Formula & Symmetry & Case & Functional & Remark & Result \\
\hline
HfZr2PtAu2Al3 & Amm2 & -4.5% biaxial strain in the (001) plane & rSCAN & - & reflectivity at 589 nm 52.14 %; real part of the complex refractive index at 589 nm 3.545; k (589 nm) 2.995; real part of the complex refractive index at 193 nm 1.970; k (193 nm) 2.127 \\
TiHfP & P$\bar{6}$2m, no. 189 & +0.5% strain applied along the [11$\bar{2}$0] axis & r²SCAN & - & reflectivity at 589 nm 61.58 %; real part of the complex refractive index at 589 nm 3.052; k (589 nm) 3.919; real part of the complex refractive index at 193 nm 2.316; k (193 nm) 2.020 \\
Sc3Sn & Pm-3m & - & r²SCAN & doubtful: two programs disagree under PBEsol & reflectivity at 589 nm 48.30 %; k (589 nm) 2.683; real part of the complex refractive index at 193 nm 1.145 \\
germanium diphosphide & Pa$\bar{3}$, no. 205 & - & TASK & - & reflectivity at 589 nm 44.04 %; real part of the complex refractive index at 589 nm 3.997; k (589 nm) 1.898; real part of the complex refractive index at 193 nm 1.659; k (193 nm) 3.120 \\